interstitial H near the interface of Si3N4 with Al0.25Ga0.75N of either polarity, 3.6 Å into the Al0.25Ga0.75N from interface 1, the metal face, (0001), of Al0.25Ga0.75N against Si3N4, bonded to 1 N at charge +1, bonded to 1 Al + 2 Ga at charge -1 | HISS (remark: one site in one model; its depth differs with its charge; the same calculation in HSE06 missed its lab check) | energy of the +1/-1 transition level relative to the valence-band edge of Al0.25Ga0.75N 3.45 eV
interstitial H near the interface of Al2O3 on Al0.25Ga0.75N(0001), 5.0 Å into the amorphous Al2O3 from interface 1, the Ga face, (0001), of Al0.25Ga0.75N against Al2O3, bonded to 1 O at charge +1, bonded to 2 Al at charge -1 | HISS (remark: one site in one model; one charge is only metastable; the H stays a proton, with its electrons on the stack's own atoms; the same calculation in HSE06 missed its lab check) | energy of the +1/0 transition level relative to the valence-band edge of Al0.25Ga0.75N 5.34 eV
an N vacancy near the interface of pseudomorphic Al0.25Ga0.75N on GaN(0001), 4.2 Å into the GaN from interface 1, the Ga face, (0001), of GaN against Al0.25Ga0.75N, at a site bonded to 4 Ga | HSE06 (remark: one site in one model; this method missed its lab check) | energy of the +1/0 transition level relative to the valence-band edge of Al0.25Ga0.75N 3.36 eV | trap level (+1/0) below EC of Al0.25Ga0.75N 0.36 eV | energy of the 0/-1 transition level relative to the valence-band edge of GaN 3.17 eV | trap level (0/-1) below EC of GaN 0.04 eV | energy of the 0/-1 transition level relative to the valence-band edge of Al0.25Ga0.75N 3.42 eV | trap level (0/-1) below EC of Al0.25Ga0.75N 0.30 eV